Simulation summary

According to LDA on r2SCAN+rVV10 geometries, a ferroelectric Pca2_1 Hf0.5Zr0.5O2(001) film sandwiched between Ti-terminated TiN(111) electrodes under short-circuit conditions (8 cation planes thick, ordered alloy, rock-salt TiN strained to fit the film, abrupt single-domain model, polarization counted from cubic fluorite, with Zr in place of all the outermost cations at its top interface, polarized toward the top interface) (remark: not checked against measurements; a band edge may be pinned at the Fermi level; electrons in the film probably pin an interface's barrier; the reference film became distorted at an interface) has a shift of the top interface's electron barrier from the stoichiometric interface's of 0.01 eV.